How well do first-principles methods describe alpha-Zr5Si4?

### Density
| source | value | notes |
|---|---|---|
| DFT-PBEsol | 5.81 g/cm³ | calculated |
| DFT-r2SCAN | 5.67 g/cm³ | calculated |
| lab | 5.682 g/cm³ | X-ray |

### Formation energy
| source | value | notes |
|---|---|---|
| DFT-r2SCAN | -0.951 eV/atom | calculated |
| DFT-PBEsol | -0.984 eV/atom | calculated |
| lab | -195.3 kcal/mol, or -0.941 eV/atom | formation enthalpy, 298 K |